DFT (PBEsol) run on AsHSr2 (P4/mmm, No. 123), neutral hydrogen vacancy, 32 atoms per supercell finished: average DOS within approximately ±0.4 eV of the Fermi level = 0.138 states/eV per atom
PBE+D3(BJ) run on Br3Zr (P6_3/mcm, No. 193), neutral interstitial boron atom, 24 atoms per supercell finished: average DOS within approximately ±0.4 eV of the Fermi level = 0.260 states/eV per atom
DFT (LDA) run on AsGaInSb (P3m1, No. 156), phosphorus substituting for arsenic, substitution level 1/9 finished: average DOS within approximately ±0.4 eV of the Fermi level = 0.147 states/eV per atom
GFN1-xTB (tight binding) run on Si4Ge3Sn (P3m1), neutral Si vacancy (next to 1 Ge and 3 Sn), 32-atom cell finished: average DOS within approximately ±0.4 eV of the Fermi level = 0.300 states/eV per atom
LAK run on N6NbTa5 (P-6, No. 174), neutral tantalum vacancy (site 2 of 4), 36 atoms per supercell finished: average DOS within approximately ±0.4 eV of the Fermi level = 0.181 states/eV per atom
DFT (PBE) run on CsO6Os2 (I4_1/amd, No. 141), neutral osmium vacancy, 36 atoms per supercell finished: average DOS within approximately ±0.4 eV of the Fermi level = 0.480 states/eV per atom
DFT (LDA) run on Ge3LiSr2 (Pnnm, No. 58) finished: average DOS within approximately ±0.4 eV of the Fermi level = 0.243 states/eV per atom
DFT (PBEsol) run on AlMo6Pt (Pm-3, No. 200) finished: average DOS within approximately ±0.4 eV of the Fermi level = 0.650 states/eV per atom
DFT (PBE) run on O8SnV3 (Immm, No. 71) finished: average DOS within approximately ±0.4 eV of the Fermi level = 0.463 states/eV per atom, spin polarization near the Fermi level = 95.97 %, maximum local spin moment = 1.191 Bohr magnetons, mixing enthalpy with respect to P42/mnm VO2 and P42/mnm SnO2 = 55.72 meV/atom
DFT (PBEsol) run on Hf4S3SeTe4, isolated sheet finished: average DOS within approximately ±0.4 eV of the Fermi level = 0.155 states/eV per atom
GFN1-xTB (tight binding) run on Ge-IV, substitutional gallium, substitution level 1/32 finished: average DOS within approximately ±0.4 eV of the Fermi level = 0.216 states/eV per atom
DFT (PBEsol) run on hcp Mg (P63/mmc), Ag substituting for Mg, 6.25% Ag finished: average DOS within approximately ±0.4 eV of the Fermi level = 0.389 states/eV per atom
DFT (LDA) run on Pb3Sn (Cm, No. 8) finished: average DOS within approximately ±0.4 eV of the Fermi level = 0.176 states/eV per atom
DFT (PBEsol) run on MoNbSe4 (Pmma, No. 51) (remark: doubtful) finished: average DOS within approximately ±0.4 eV of the Fermi level = 0.517 states/eV per atom
DFT (r2SCAN) run on H2TiZr (Pmmm, No. 47), tungsten substituting for titanium, substitution level 1/8 finished: average DOS within approximately ±0.4 eV of the Fermi level = 0.535 states/eV per atom
DFT (LDA) run on TiVP2Te6 (C2) finished: average DOS within approximately ±0.4 eV of the Fermi level = 0.660 states/eV per atom, spin polarization near the Fermi level = 26.24 %, maximum local spin moment = 1.788 Bohr magnetons